SrRhTeO6 (space group P-31c, No. 163) | r2SCAN meta-GGA | mean Bader effective charge QB of Sr 1.72 e | mean Bader effective charge QB of Rh 1.66 e | mean Bader effective charge QB of Te 3.35 e | mean Bader effective charge QB of O -1.12 e
chromium arsenate (CrAsO4) (space group I41md, No. 109) | r2SCAN+U | B/G ratio 1.83 | longitudinal acoustic velocity 8.37 km/s | S-wave velocity VS 4.71 km/s | mean sound velocity vm 5.24 km/s | Debye characteristic temperature 734 K | minimal lattice thermal conductivity (k_min) 2.2 W/(m K)
MoO(SO4) (space group P-1) | r2SCAN+U shifted to the HSE06 gap | absorption threshold for vertical transitions at α = 10 μm⁻¹ 1.83 eV | ideal solar cell efficiency η (thickness L = 0.5 μm, direct absorption) 26.7 %
CsK3S2 (space group P-4m2) | HSE06 hybrid DFT | calculated direct band gap 3.15 eV | calculated band-gap energy (incl. SOC) 2.94 eV
Zr4CAs2N (space group P-3m1, No. 164) | r2SCAN meta-GGA | shortest Zr–N distance 2.34 angstrom | shortest Zr–C distance 2.36 angstrom | shortest Zr–As distance 2.73 angstrom
K3LiU2S6 (space group C2/m) | r2SCAN+rVV10 | U 6d partial density of states at the Fermi level per eV per U atom 0.059 | U 5f partial density of states at the Fermi level per eV per U atom 0.86 | S 3p partial density of states at the Fermi level per eV per S atom 0.035
CaYNiO4 (space group I4mm) | r2SCAN meta-GGA | Weiss constant θ 678 K
NaCa2CeO4 (space group I4/mmm, No. 139) | HSE06 hybrid DFT | calculated direct band gap 2.53 eV